First-principles data

formula	symmetry	case	method	remark	result
a-SiO$_{2}$ with a surface OH coverage of 4.1 per nm²	-	reaction [C4H9O3P]H* + Hf(OtBu)4 → [C4H9O3P]Hf(OtBu)3* + tBuOH (Hf(OtBu)4 = tetrakis(tert-butoxo)hafnium) at a full inhibitor layer of butylphosphonic acid (bound by BuPO3H2 + OH* → PC4H10O3* + H2O; 3.4 per nm²), 1.45 nm² supercell	r2SCAN+rVV10	not checked against measurements; a chelated product may be lower; one patch of a glass that a learned potential made; the slab has a lower form	final-state energy with products adsorbed, relative to reactants at infinite separation -0.82 eV; reaction energy including product desorption, relative to the separated reactants -1.09 eV
ZnInGaO$_{4}$ (indium gallium zinc oxide)	R3m	Si substitutional on Zn, under the most favourable growth conditions for the dopant, Δμ_Si = -3.15 eV and Δμ_Zn = -0.21 eV relative to the elemental phases	r2SCAN with HSE06 band edges	not checked against measurements	formation energy E$_{f}$ of the defect with charge +2 for a Fermi level at the top of the valence band -5.21 eV; defect formation energy E^f for a mid-gap Fermi level -2.18 eV